Within r2SCAN+D3(BJ), Ag4Si2Te5Se (Cm, No. 8) is found to have an alloy formation enthalpy from the Imm2 parent compounds Ag2SiTe3 and Ag2SiSe3 of 21.19 meV/atom.